Computed values

Bi1 O6 Pb1 Pu1 (P$\bar{3}$1c, No. 163) was studied in r2SCAN, where its calculated energy gap equals 1.63 eV.